First-principles data

non-crystalline HfO₂ with 6.7 surface OH groups per square nanometer, reaction MoO2Cl2 → MoO2Cl* + Cl* at a full inhibitor layer of aniline (bound by aniline + OH* → C6H6N* + H2O; 4.2 per nm²), 1.19 nm² periodic slab model by r2SCAN+rVV10 (remark: an unconfirmed saddle; one patch of a glass that a learned potential made) => d(Mo–O) of the reacting pair at the TS 2.61 angstrom, d(Cl–Hf) of the reacting pair at the TS 2.71 angstrom, d(Mo–Cl) of the reacting pair at the TS 2.52 angstrom, d(O–Hf) of the reacting pair at the TS 2.26 angstrom
bare (110) face of tungsten, reaction [C4H7O]* + MoOCl4 → Cl* + [C4H7O]MoOCl3* at a full inhibitor layer of butanal (bound by butanal → C4H7O* + ½ H2; 4.0 per nm²), 1.48 nm² periodic slab model by r2SCAN+rVV10 => d(Mo–O) of the reacting pair at the TS 3.24 angstrom, d(Mo–Cl) of the reacting pair at the TS 2.40 angstrom, d(Cl–W) of the reacting pair at the TS 3.38 angstrom
bare (0001) face of ruthenium, reaction MoO2Cl2 → MoOCl2* + O* at a full inhibitor layer of bis(dimethylamino)dimethylsilane (bound by SiMe2(NMe2)2 → SiC6H17N2* + ½ H2; 1.9 per nm²), 1.57 nm² periodic slab model by r2SCAN+rVV10 (remark: the inhibitors move aside, over an unknown barrier) => d(Mo–O) of the reacting pair at the TS 2.82 angstrom, d(Mo–Ru) of the reacting pair at the TS 3.57 angstrom, d(O–Ru) of the reacting pair at the TS 2.08 angstrom
bare (110) face of molybdenum, reaction [O]* + Mo(CO)6 → [O]Mo(CO)5* + CO at a full inhibitor layer of butanoic acid (bound by nPrCOOH → C4H7O* + O* + ½ H2; 3.9 per nm²), 1.54 nm² periodic slab model by r2SCAN+rVV10 (remark: an unconfirmed saddle) => d(Mo–O) of the reacting pair at the TS 2.30 angstrom, d(Mo–C) of the reacting pair at the TS 2.96 angstrom
a-Si₃N₄ with an areal density of 4.3 per nm² for NH₂ and 4.3 per nm² for NH, reaction [C5H7O2]* + MoO2Cl2 → Cl* + [C5H7O2]MoO2Cl at a full inhibitor layer of acetylacetone (enol) (bound by Hacac + NH2* → C5H7O2* + NH3; 3.4 per nm²), less one molecule per cell,, 1.16 nm² periodic slab model by r2SCAN+rVV10 (remark: one patch of a glass that a learned potential made; the slab has a lower form) => d(Mo–O) of the reacting pair at the TS 2.22 angstrom, d(Cl–Si) of the reacting pair at the TS 2.59 angstrom, d(Mo–Cl) of the reacting pair at the TS 2.56 angstrom, d(O–Si) of the reacting pair at the TS 2.16 angstrom
a-WO₃ surface (4.1 OH nm⁻²) representing the native oxide of tungsten, reaction [C2H3O2]* + MoO2Cl2 → Cl* + [C2H3O2]MoO2Cl at a full inhibitor layer of acetic acid (bound by AcOH + OH* → C2H3O2* + H2O; 3.4 per nm²), 1.46 nm² periodic slab model by r2SCAN+rVV10 (remark: one patch of a glass that a learned potential made) => d(Mo–O) of the reacting pair at the TS 2.60 angstrom, d(Cl–W) of the reacting pair at the TS 3.32 angstrom, d(Mo–Cl) of the reacting pair at the TS 2.39 angstrom, d(O–W) of the reacting pair at the TS 2.08 angstrom
non-crystalline Al₂O₃ with 7.2 surface OH groups per square nanometer, reaction [C2H3O2]* + MoOCl4 → Cl* + [C2H3O2]MoOCl3* at a full inhibitor layer of acetic acid (bound by AcOH + OH* → C2H3O2* + H2O; 5.4 per nm²), less one molecule per cell,, 1.11 nm² periodic slab model by r2SCAN+rVV10 (remark: one patch of a glass that a learned potential made; the reference layer relaxed to a lower form; the slab has a lower form) => d(Mo–O) of the reacting pair at the TS 2.22 angstrom, d(Cl–Al) of the reacting pair at the TS 2.59 angstrom, d(Mo–Cl) of the reacting pair at the TS 2.54 angstrom, d(O–Al) of the reacting pair at the TS 2.28 angstrom
non-crystalline TiO₂ with 4.1 surface OH groups per square nanometer, reaction [C2H3O2]* + MoCl5 → Cl* + [C2H3O2]MoCl4* at a full inhibitor layer of acetic acid (bound by AcOH + OH* → C2H3O2* + H2O; 4.1 per nm²), less one molecule per cell,, 1.46 nm² periodic slab model by r2SCAN+rVV10 (remark: an unconfirmed saddle; one patch of a glass that a learned potential made; other bonds change too) => d(Mo–O) of the reacting pair at the TS 2.23 angstrom, d(Cl–Ti) of the reacting pair at the TS 2.32 angstrom, d(Mo–Cl) of the reacting pair at the TS 3.13 angstrom, d(O–Ti) of the reacting pair at the TS 2.40 angstrom
amorphous SiO2 with 4.1 OH per nm², reaction [C5H7O2]* + MoF6 → F* + [C5H7O2]MoF5* at a full inhibitor layer of acetylacetone (enol) (bound by Hacac → C5H7O2* + H*; 0.7 per nm²), 1.45 nm² cell by r2SCAN+rVV10 (remark: an unconfirmed saddle; one patch of a glass that a learned potential made; the slab has a lower form) => d(Mo–O) of the reacting pair at the TS 2.02 angstrom, d(F–Si) of the reacting pair at the TS 1.76 angstrom, d(Mo–F) of the reacting pair at the TS 2.30 angstrom, d(O–Si) of the reacting pair at the TS 2.36 angstrom
hydroxylated m-ZrO₂(1̄11), bridging OH coverage 4.5 nm⁻², reaction MoCl5 → MoCl4* + Cl* at a full inhibitor layer of acetylacetone (enol) (bound by Hacac + OH* → C5H7O2* + H2O; 3.0 per nm²), 1.33 nm² periodic slab model by r2SCAN+rVV10 (remark: an unconfirmed saddle) => d(Mo–O) of the reacting pair at the TS 1.74 angstrom, d(Cl–Zr) of the reacting pair at the TS 2.63 angstrom, d(Mo–Cl) of the reacting pair at the TS 3.07 angstrom